Calculated properties

PET-OMATPES, in a cluster expansion on structures that the potential relaxed and DFT didn't gives V6Mo5Rh (Immm) (pair: Mo V) (remark: or higher) a temperature for complete loss of chemical long-range order from an MLIP cluster expansion (CE) of 4000 K.